Computed values

At the G0W0@r2SCAN level, Co2Al4O9 [P-3c1, trigonal] shows a calculated minimum direct band gap (G0W0+SOC) of 3.06 eV.
At the G0W0@r2SCAN (with r2SCAN's spin-orbit coupling added) level, Cd3ZnS4 [I-42m] shows a calculated minimum direct band gap (G0W0+SOC) of 2.55 eV and a calculated ΔEg (direct minus fundamental, SOC-corrected G0W0) of 0.00 eV.
At the G0W0@r2SCAN (with r2SCAN's spin-orbit coupling added) level, paracostibite CoSbS shows a calculated minimum direct band gap (G0W0+SOC) of 0.93 eV and a calculated ΔEg (direct minus fundamental, SOC-corrected G0W0) of 0.05 eV.
At the G0W0@r2SCAN (with r2SCAN's spin-orbit coupling added) level, Ag2Hg5GeS8 [I-4m2, tetragonal] shows a calculated minimum direct band gap (G0W0+SOC) of 0.53 eV and a calculated ΔEg (direct minus fundamental, SOC-corrected G0W0) of 0.00 eV.
At the G0W0@r2SCAN (with r2SCAN's spin-orbit coupling added) level, K2Se5 [P212121, orthorhombic] shows a calculated minimum direct band gap (G0W0+SOC) of 1.87 eV and a calculated ΔEg (direct minus fundamental, SOC-corrected G0W0) of 0.03 eV.
At the G0W0@r2SCAN level, zinc-blende BP [F-43m, cubic] shows a calculated minimum direct band gap (G0W0+SOC) of 4.52 eV and a calculated ΔEg (direct minus fundamental, SOC-corrected G0W0) of 2.38 eV.
According to G0W0@r2SCAN, AlSi2C2N [P3m1, trigonal] has a calculated minimum direct band gap (G0W0+SOC) of 4.46 eV and a calculated ΔEg (direct minus fundamental, SOC-corrected G0W0) of 1.58 eV.
According to G0W0@r2SCAN (with r2SCAN's spin-orbit coupling added), BeInAlS4 [I-4, tetragonal] has a calculated minimum direct band gap (G0W0+SOC) of 4.20 eV and a calculated ΔEg (direct minus fundamental, SOC-corrected G0W0) of 0.00 eV.
According to G0W0@r2SCAN (with r2SCAN's spin-orbit coupling added), zinc-blende BeTe has a calculated minimum direct band gap (G0W0+SOC) of 4.75 eV and a calculated ΔEg (direct minus fundamental, SOC-corrected G0W0) of 1.79 eV.
According to G0W0@r2SCAN (with r2SCAN's spin-orbit coupling added), GeSi2O6 [C2, monoclinic] has a calculated minimum direct band gap (G0W0+SOC) of 8.06 eV and a calculated ΔEg (direct minus fundamental, SOC-corrected G0W0) of 0.11 eV.
According to G0W0@r2SCAN, SiBO2N [Ima2, orthorhombic] has a calculated minimum direct band gap (G0W0+SOC) of 7.82 eV and a calculated ΔEg (direct minus fundamental, SOC-corrected G0W0) of 0.41 eV.
At the G0W0@r2SCAN level, MgBe2S3 [Cmc21] shows a calculated minimum direct band gap (G0W0+SOC) of 5.90 eV and a calculated ΔEg (direct minus fundamental, SOC-corrected G0W0) of 0.00 eV.
At the G0W0@r2SCAN level, 4H-SiC [P63mc] shows a calculated minimum direct band gap (G0W0+SOC) of 4.71 eV and a calculated ΔEg (direct minus fundamental, SOC-corrected G0W0) of 1.24 eV.
At the G0W0@r2SCAN (with r2SCAN's spin-orbit coupling added) level, WSb2O6 [Fmm2] shows a calculated minimum direct band gap (G0W0+SOC) of 3.99 eV and a calculated ΔEg (direct minus fundamental, SOC-corrected G0W0) of 0.11 eV.
According to G0W0@r2SCAN (with r2SCAN's spin-orbit coupling added), PbHf3O8 [Immm, orthorhombic] has a calculated minimum direct band gap (G0W0+SOC) of 3.46 eV and a calculated ΔEg (direct minus fundamental, SOC-corrected G0W0) of 0.00 eV.
According to G0W0@r2SCAN (with r2SCAN's spin-orbit coupling added), Sr(ClO3)2 [P21] has a calculated minimum direct band gap (G0W0+SOC) of 8.77 eV and a calculated ΔEg (direct minus fundamental, SOC-corrected G0W0) of 0.00 eV.
According to G0W0@r2SCAN (with r2SCAN's spin-orbit coupling added), TiSn3O8 [Pc, monoclinic] has a calculated minimum direct band gap (G0W0+SOC) of 3.58 eV and a calculated ΔEg (direct minus fundamental, SOC-corrected G0W0) of 0.00 eV.
According to G0W0@r2SCAN (with r2SCAN's spin-orbit coupling added), CsIO3 [R3m] has a calculated minimum direct band gap (G0W0+SOC) of 5.33 eV and a calculated ΔEg (direct minus fundamental, SOC-corrected G0W0) of 0.00 eV.
At the G0W0@r2SCAN level, BeB2CN4 [I-42m, tetragonal] shows a calculated minimum direct band gap (G0W0+SOC) of 6.33 eV and a calculated ΔEg (direct minus fundamental, SOC-corrected G0W0) of 0.00 eV.
At the G0W0@r2SCAN (with r2SCAN's spin-orbit coupling added) level, ScGaRh2O6 [R3] shows a calculated minimum direct band gap (G0W0+SOC) of 3.03 eV and a calculated ΔEg (direct minus fundamental, SOC-corrected G0W0) of 0.02 eV.
According to G0W0@r2SCAN (with r2SCAN's spin-orbit coupling added), SnO [Pmn21] has a calculated minimum direct band gap (G0W0+SOC) of 3.14 eV and a calculated ΔEg (direct minus fundamental, SOC-corrected G0W0) of 0.75 eV.
At the G0W0@r2SCAN (with r2SCAN's spin-orbit coupling added) level, Cs3ScSi2O6F2 [P-3m1, trigonal] shows a calculated minimum direct band gap (G0W0+SOC) of 7.59 eV and a calculated ΔEg (direct minus fundamental, SOC-corrected G0W0) of 0.00 eV.
According to G0W0@r2SCAN (with r2SCAN's spin-orbit coupling added), InAs [Pbam] has a calculated minimum direct band gap (G0W0+SOC) of 0.34 eV and a calculated ΔEg (direct minus fundamental, SOC-corrected G0W0) of 0.00 eV.
At the G0W0@r2SCAN level, Ca3MgB8O16 [P21, monoclinic] shows a calculated minimum direct band gap (G0W0+SOC) of 9.18 eV and a calculated ΔEg (direct minus fundamental, SOC-corrected G0W0) of 0.00 eV.
At the G0W0@r2SCAN (with r2SCAN's spin-orbit coupling added) level, chalcopyrite ZnGeAs2 [I-42d] shows a calculated minimum direct band gap (G0W0+SOC) of 1.05 eV and a calculated ΔEg (direct minus fundamental, SOC-corrected G0W0) of 0.00 eV.
According to G0W0@r2SCAN (with r2SCAN's spin-orbit coupling added), KHgSbTe3 [P21/c, monoclinic] has a calculated minimum direct band gap (G0W0+SOC) of 1.87 eV and a calculated ΔEg (direct minus fundamental, SOC-corrected G0W0) of 0.09 eV.
At the G0W0@r2SCAN level, chalcopyrite MgSiP2 [I-42d] shows a calculated minimum direct band gap (G0W0+SOC) of 2.34 eV and a calculated ΔEg (direct minus fundamental, SOC-corrected G0W0) of 0.00 eV.
According to G0W0@r2SCAN (with r2SCAN's spin-orbit coupling added), BeZrN2 [P3m1, trigonal] has a calculated minimum direct band gap (G0W0+SOC) of 3.70 eV and a calculated ΔEg (direct minus fundamental, SOC-corrected G0W0) of 0.62 eV.
According to G0W0@r2SCAN (with r2SCAN's spin-orbit coupling added), Sr8As5Br [I-4, tetragonal] has a calculated minimum direct band gap (G0W0+SOC) of 2.19 eV and a calculated ΔEg (direct minus fundamental, SOC-corrected G0W0) of 0.00 eV.
According to G0W0@r2SCAN (with r2SCAN's spin-orbit coupling added), MgAlSiAs3 [C2221] has a calculated minimum direct band gap (G0W0+SOC) of 2.35 eV and a calculated ΔEg (direct minus fundamental, SOC-corrected G0W0) of 0.19 eV.
According to G0W0@r2SCAN, 4H-AlN [P63mc, hexagonal] has a calculated minimum direct band gap (G0W0+SOC) of 6.32 eV and a calculated ΔEg (direct minus fundamental, SOC-corrected G0W0) of 0.21 eV.
At the G0W0@r2SCAN (with r2SCAN's spin-orbit coupling added) level, GaGeSiP [R3m, rhombohedral] shows a calculated minimum direct band gap (G0W0+SOC) of 1.84 eV and a calculated ΔEg (direct minus fundamental, SOC-corrected G0W0) of 0.47 eV.